| Formula | Space group | Case | Method | Remark | Result |
|---|---|---|---|---|---|
| rock salt AlN with compensating vacancies on 4.17% of the cation sites and compensating vacancies on 4.17% of the N sites | - | stress-free, Al46N46 cell | DFT-PBEsol | the same calculation in r2SCAN+rVV10 missed its lab check | energy relative to the wurtzite phase 157.2 meV per formula unit |
| free pair of neutral ruthenium and cadmium atoms | - | lowest electronic state found, relative to the separate atoms | scalar-relativistic ωB97M-V | not checked against measurements | interaction energy (0.8 Å apart) 581.7 eV; interaction energy (0.9 Å apart) 352.6 eV; interaction energy (1 Å apart) 223.1 eV; interaction energy (1.1 Å apart) 145.4 eV; interaction energy (1.2 Å apart) 95.82 eV; interaction energy (1.3 Å apart) 63.13 eV |
| an adatom of Y on free-standing monolayer 2H-MoS2 | - | - | DFT-HSE06 | the same atoms are lower as another defect; such sites, shapes and spins missed their lab check | net spin moment (charge +2) 1 μB; distance from the Y atom to its nearest neighbour, S (charge +2) 2.58 Å; height of the Y atom above the sheet's outer atomic plane (charge +2) 1.83 Å; Bader charge of the Y atom (charge +2) 1.69 e; distance from the Y atom to its nearest neighbour, S (charge +1) 2.45 Å; height of the Y atom above the sheet's outer atomic plane (charge +1) 1.47 Å |
| a-InGaZnO4 (cooling rate 3 K/ps) | - | Zn atom (bonded to 3 O; to 4 O without the defect; 1.93 Å from the defect) at an O vacancy (charge 0; the missing O was bonded to 1 Ga and 2 Zn; nearest metals Zn at 1.5 Å, Ga at 1.7 Å, Zn at 1.9 Å, Zn at 3.2 Å and Zn at 3.5 Å) | LAK on r²SCAN geometries | such values missed their lab check; a learned potential made the glass | quadrupole coupling C_Q of ⁶⁷Zn -38.9 MHz |
| gaseous SiPh⁻ | - | triplet, anion of: phenylsilicon | r²SCAN-D4//ωB97X-D3(BJ) | the singlet is spin-contaminated, so the true gap is probably about twice this | electronic energy of the singlet relative to the triplet 0.14 eV |
| CHOH(ads) on F-precovered Mo(110) with an F areal density of 10.7 × 10^14 cm⁻² | - | 1.12 nm² cell | optB88-vdW//rev-vdW-DF2 | the same calculation in rev-vdW-DF2 missed its lab check on clean surfaces; the layer rearranges into a higher form than its reference, and a lower one may exist; an adsorbed state may be short-lived; the layer has a lower arrangement that the search missed | change in adsorption energy from the clean surface (positive if weaker) 0.07 eV |
| dehydrated surface of amorphous SiO2 bearing strained, exposed Si centers and 1.4 free OH groups per square nanometer | - | reaction HfCp(NMe2)3 → Hf(C5H5)(NMe2)2* + NMe2* (opening one of the surface's Si-O bonds; HfCp(NMe2)3 = (cyclopentadienyl)tris(dimethylamido)hafnium), 1.45 nm² cell | rev-vdW-DF2//r²SCAN+rVV10 | r2SCAN+rVV10 missed its lab check on barriers; a lower path may exist; an unconfirmed saddle; one patch of a glass that a learned potential made; the adsorbed molecule has a nearly broken bond; the slab has a lower form | activation barrier (from the adsorbed state) 1.24 eV |
| a 3-atom W cluster on hydroxylated α-Al2O3(0001), with 15.3 bridging OH per nm² | - | lowest heaped or upright form | r²SCAN+rVV10 | - | shortest W-W distance within the cluster 2.25 Å; shortest distance to a surface O atom 2.15 Å; net Bader charge on the cluster 0.07 e; net Hirshfeld spin moment on the cluster 0.1 μB; adhesion energy against the free cluster frozen in this shape (positive if bound) 2.49 eV |
| unsupported (111) nanosheet comprising 8 cationic layers of orthorhombic Pbcn-ZrO2 | - | indexed on a 5.0 × 5.6 × 5.2 Å cell, bare | r²SCAN on r²SCAN+rVV10 geometries | not checked against measurements; the Pbcn crystal isn't quite a minimum; it may have no barrier to the lower form; only metastable | surface energy (mean of both faces) 1.32 J/m²; energy relative to the bulk monoclinic (P21/c) phase 374.3 meV per cation; magnitude of the difference between its faces' vacuum levels 0.01 eV |
| ZnMe2 adsorbed on bare Ru(0001) | - | coverage 0.99 per nm², reacted: split into ZnCH3 (on Ru) and CH3 (on Ru), 1 Zn-C bond opened | rev-vdW-DF2 | the same calculation in r2SCAN+rVV10 missed its lab check; other products may be lower | reactive adsorption energy from the gas (negative if exothermic) -2.21 eV |
| bare hexagonal La2O3(0001) | - | reaction La(OCH3)2* + CH3OH(g) → La(OCH3)3* + H* (on O) at a top La atom (originally bonded to 6 O), 1.20 nm² cell | RPBE//r²SCAN+rVV10 | not checked against measurements | reaction energy of the ligand's uptake -0.79 eV |
| adsorbed OH on clean Pnma NiSi(010), with b the shortest cell edge | - | coverage 0.89 per nm², intact | RPA@PBEsol//r²SCAN+rVV10 | not checked against measurements; the thin slab distorts; the surface is metastable, as it has a lower form | adsorption energy (negative if bound) -4.07 eV |
| Si-N bond scission by aqueous HCl in Si(NH2)3-NHSiH3 (a model cluster for Si3N4) | - | 3 further explicit waters, etchant at 1 mol/L, its parts already together, associative path | PBE0-D3(BJ)/SMD//B3LYP-D4 | this method missed its lab check; the change with temperature is unreliable; probably overstates the barrier, as another protonated group would leave first; ωB97M-V's Si-N barriers are far below those from measured etch rates | log10 of the Eyring rate per bond in s⁻¹ (80 °C, 1 mol/L of preassociated etchant) -6.4 |
| a-Ta2O5 (4.7 OH/nm²) | - | reaction O-H* + MoO2Br2 → O-MoOBr2(OH)*, 1.27 nm² cell | rev-vdW-DF2//r²SCAN+rVV10 | r2SCAN+rVV10 missed its lab check on barriers; a higher saddle may lie on the way; one patch of a glass that a learned potential made; other bonds change too; the slab has a lower form | transition-state energy (relative to the separated reactants) -1.19 eV |
| N on O's site in a stack of amorphous HfO2 and amorphous SiO2 between TiN(001) electrodes with 1.7 more O per nm² | - | 2.0 Å from the electrode's outer plane at interface 1 (with the amorphous HfO2), at a site bonded to 2 Hf + 1 Ti, 8.6×10¹³ per cm² | LAK | one site in one model; only its sign was checked against measurements | shift of the electron barrier (positive if the effective work function rises) 0.05 eV |
| Sc5Ge3 | P63/mcm | r2SCAN structure | LAK | - | product ρλ of resistivity and mean free path (constant mean free path, along a) 37.5 ×10⁻¹⁶ Ω m²; product ρλ of resistivity and mean free path (constant mean free path, along c) 29.8 ×10⁻¹⁶ Ω m²; product ρλ of resistivity and mean free path (constant mean free path, from the conductivity's mean over directions) 34.6 ×10⁻¹⁶ Ω m² |